a substrate-free Hf0.5Zr0.5O2 film with a thickness of 12 cation layers, cut parallel to the (101) plane of the polar Pca21 crystal (polar axis c, Hf and Zr in alternate planes, 1×2 cell, with 1 × (O²⁻ added on the positive face and O²⁻ taken off on the negative face) per 74 Å² cell) was studied in r²SCAN+rVV10 (remark: not checked against measurements), where its cation sublattice layer spacing L1–L2 (L1 at the positive face of the polarization P) equals 1.462 Å, its cation sublattice layer spacing L2–L3 (L1 at the positive face of the polarization P) equals 1.979 Å, its cation sublattice layer spacing L3–L4 (L1 at the positive face of the polarization P) equals 1.797 Å, its cation sublattice layer spacing L4–L5 (L1 at the positive face of the polarization P) equals 1.812 Å, its cation sublattice layer spacing L5–L6 (L1 at the positive face of the polarization P) equals 1.814 Å and its cation sublattice layer spacing L6–L7 (L1 at the positive face of the polarization P) equals 1.819 Å.
a substrate-free ZrO2 film with a thickness of 6 cation layers, cut parallel to the (101) plane of the polar Pca21 crystal (polar axis c, with 3 H2O taken up on each face and 1 × (H⁺ taken off on the positive face and H⁺ added on the negative face) per 37 Å² cell) was studied in r²SCAN+rVV10 (remark: not checked against measurements), where its cation sublattice layer spacing L1–L2 (L1 at the positive face of the polarization P) equals 1.708 Å, its cation sublattice layer spacing L2–L3 (L1 at the positive face of the polarization P) equals 1.875 Å, its cation sublattice layer spacing L3–L4 (L1 at the positive face of the polarization P) equals 1.840 Å, its cation sublattice layer spacing L4–L5 (L1 at the positive face of the polarization P) equals 1.815 Å and its cation sublattice layer spacing L5–L6 (L1 at the positive face of the polarization P) equals 1.821 Å.
an unsupported 8-cation-layer HfO2 (110) slab cleaved from the monoclinic P21/c phase (with 3 NH3 taken up on each face per 38 Å² cell) was studied in r²SCAN+rVV10 (remark: not checked against measurements), where its interlayer spacing between cation layers 1 and 2 (numbered from the surface, averaged over both faces) equals 1.431 Å, its interlayer spacing between cation layers 2 and 3 (numbered from the surface, averaged over both faces) equals 2.140 Å, its interlayer spacing between cation layers 3 and 4 (numbered from the surface, averaged over both faces) equals 1.485 Å and its interlayer spacing between cation layers 4 and 5 (numbered from the surface, averaged over both faces) equals 2.117 Å.